SevenNet-0 (machine-learned potential) run on Sr₈Ir₄Fe₃Co (#160) finished: E_f = -0.08 eV/atom
PET-OMAD-S (machine-learned potential) run on MoIr (Pnma), -1% uniaxial strain along [001] finished: strain energy = 1.620 meV/atom, σ (uniaxial, tension positive) = -3.495 GPa